Computed values

We ran r²SCAN on ZrAgAu [Imm2] and found that its states at the Fermi level is 0.50 per eV per atom.
When SrYPd4 [F-43m] is calculated with r²SCAN, the states at the Fermi level is 0.57 per eV per atom.
When EuPtGe3 [I4mm] is calculated with r²SCAN, the states at the Fermi level is 0.38 per eV per atom.
When Ca2AuGe2 [C2/m] is calculated with r²SCAN, the states at the Fermi level is 0.29 per eV per atom.
When Sc2Pd4Zn3 [C2/m] is calculated with r²SCAN, the states at the Fermi level is 0.35 per eV per atom.
When CaLa2Al [P4/mmm] is calculated with r²SCAN, the states at the Fermi level is 0.94 per eV per atom.
We ran r²SCAN on Nb2MoCr [Imma] and found that its states at the Fermi level is 0.72 per eV per atom.
When Ba2MgSn7 [P-4m2] is calculated with r²SCAN, the states at the Fermi level is 0.38 per eV per atom.
When Mg8Ni2Ir [C2/m] is calculated with r²SCAN, the states at the Fermi level is 0.38 per eV per atom.
We ran r²SCAN on CrNiRh [Imm2] and found that its states at the Fermi level is 0.88 per eV per atom.
When HfCrSi2 [Pbam] is calculated with r²SCAN, the states at the Fermi level is 0.41 per eV per atom.
We ran r²SCAN on BaCuAl2 [R3m] and found that its states at the Fermi level is 0.55 per eV per atom.
We ran r2SCAN+rVV10 on Y2SnP [R-3m] and found that its states at the Fermi level is 0.31 per eV per atom.
When CsCl-type CaTl [Pm-3m] is calculated with r²SCAN, the states at the Fermi level is 0.45 per eV per atom.
We ran r²SCAN on La3Zn8Ga3 [C2/m] and found that its states at the Fermi level is 0.38 per eV per atom.
We ran r²SCAN on LaPd3Ga2 [P6/mmm] and found that its states at the Fermi level is 0.46 per eV per atom.
We ran r²SCAN on Au2NbAl [P4/mmm] and found that its states at the Fermi level is 0.50 per eV per atom.
When Sc5Hf5Si6 [Amm2] is calculated with r²SCAN, the states at the Fermi level is 0.72 per eV per atom.
We ran r²SCAN on YPt4Al [Cmmm] and found that its states at the Fermi level is 0.30 per eV per atom.
When TiMn5Co6 [Immm] is calculated with r²SCAN, the states at the Fermi level is 0.60 per eV per atom.
We ran r²SCAN on Nb2VRu [P4/mmm] and found that its states at the Fermi level is 0.55 per eV per atom.
When FeNiPt6 [P4/mmm] is calculated with r²SCAN, the states at the Fermi level is 0.92 per eV per atom.
We ran r²SCAN on W2CoRh [P4/mmm] and found that its states at the Fermi level is 0.45 per eV per atom.
When Mg2Pd6Au [P42/mnm] is calculated with r²SCAN, the states at the Fermi level is 0.43 per eV per atom.